Computed values

PtFe₅(131) slab (space group Cmmm, no. 65) / r²SCAN / γ_surf: 2.35 J/m²
BeFe₄Dy(112̄1) slab (space group P6/mmm, no. 191) / r²SCAN / γ_surf: 2.11 J/m²
CsMg4Sb2P (space group P4/mmm) / r2SCAN+rVV10 / shear modulus G: 21 GPa / Young's modulus (Y): 51 GPa
In₂Cu₂SeS₃ (space group C2, no. 5), temperature: 300 / Boltzmann equation in PET-MAD, on a structure that the potential relaxed and DFT didn't / wave-like tunneling fraction of κ_L at 300 K from the Boltzmann transport equation with a machine learning potential: 2.18 % / 4-phonon scattering normalised by total scattering for heat-transporting modes at 300 K (phonon Boltzmann equation, MLFF): 17.4 % / cutoff MFP giving half of the total lattice thermal conductivity at 300 K by the BTE with a machine-learned force field: 141.3 nm / 300 K lattice thermal conductivity (LTC) along a from the Peierls–Boltzmann equation using a machine-learned potential: 6.01 W m⁻¹ K⁻¹ / lattice contribution to the thermal conductivity along b at 300 K (Boltzmann transport, ML interatomic potential): 4.85 W m⁻¹ K⁻¹ / c-axis κ_lat at 300 K from Boltzmann transport with a machine-learned force field: 5.14 W m⁻¹ K⁻¹
AlFe₃Y₂ (space group R3̄m, no. 166) / r²SCAN / shear modulus G: 56 GPa / Young's modulus (Y): 137 GPa
ordered Cd₀.₂Zn₀.₈Te (space group I4̄m2, no. 119) / r2SCAN+rVV10 / magnetic moment: 0.00 μ_B/atom
SnHfSc (space group P6₃/mmc, no. 194) / GGA-PBEsol / mean atomic volume: 21.0 Å³/atom
MoTe₂ (space group R3m, no. 160) / HSE06+D3 / magnetic moment: 0.00 μ_B/atom
AgLaCa₂F₈ (space group P4/mmm, no. 123), temperature: 300 / Boltzmann equation in r2SCAN / mean κ_lat at T = 300 K obtained by solving the phonon Boltzmann equation with r2SCAN force constants: 2.89 W m⁻¹ K⁻¹ / minimum over directions of the lattice thermal conductivity κ_l at 300 K from r2SCAN Boltzmann transport: 2.80 W m⁻¹ K⁻¹ / κ_ph anisotropy ratio (max/min, 300 K, r2SCAN-BTE): 1.05 / mean fractional phonon linewidth ⟨Γ/ω⟩ at T = 300 K from r²SCAN: 5.0 % / relative coherence contribution to the lattice thermal conductivity at 300 K (r2SCAN): 15.67 %
CuBaCl₃ (space group Cmcm, no. 63) / r2SCAN+rVV10 / magnetic moment: 0.00 μ_B/atom
SnNi₄GeO₈ (space group Immm, no. 71), temperature: 300 / Boltzmann equation in r2SCAN+U (remark: without scattering by spins) / mean phonon thermal conductivity κ_ph at 300 K calculated using r2SCAN with a Hubbard U correction: 10.45 W m⁻¹ K⁻¹ / lattice thermal conductivity along the least conductive direction at 300 K (BTE, r2SCAN+U): 8.07 W m⁻¹ K⁻¹ / ratio of κ_ph along the most conductive direction to that along the least conductive (300 K, Boltzmann equation, r²SCAN+U): 1.81
CuAlTe2 (space group I-42d) / Boltzmann equation in r2SCAN / fraction of the phonon thermal conductivity carried by interband tunneling at 300 K (r2SCAN BTE): 1.00 % / κ_ph anisotropy ratio (max/min, 300 K, r2SCAN-BTE): 1.01 / minimum over directions of the lattice thermal conductivity κ_l at 300 K from r2SCAN Boltzmann transport: 9.76 W m⁻¹ K⁻¹ / mean phonon Γ/ω at 300 K (r2SCAN BTE): 1.10 % / mean κ_lat at T = 300 K obtained by solving the phonon Boltzmann equation with r2SCAN force constants: 9.85 W m⁻¹ K⁻¹; vs experimental value: thermal conductivity 0.032 W/(cm K) (chalcopyrite)
Cd3Zr2O7 (space group Cmc21) / HSE / mean atomic volume: 13.0 Å³/atom
chalcopyrite ZnSiAs₂ / r2SCAN, quasi-harmonic to first order / α_V/3 at 300 K (r2SCAN): 6.51 ppm/K / mean α_L (r²SCAN, 300–1000 K): 7.2 ppm/K / average Grüneisen parameter at 300 K (r2SCAN): 0.86 / r2SCAN thermal pressure coefficient at 300 K: 1.48 MPa/K
LaPdCuSi2 (space group I-4m2) / r²SCAN / magnetic moment: 0.00 μ_B/atom
Zn₁₁Ca(211) slab (space group I4₁/amd, no. 141) / r²SCAN / γ_surf: 1.14 J/m²